compound  symmetry  case  method  total spin magnetic moment of the cell [μB]  largest single-site spin moment (m_max) [μB]
InRhF6  R-3  Co substituting for Rh, 1 in 4  LDA+U  4  3.027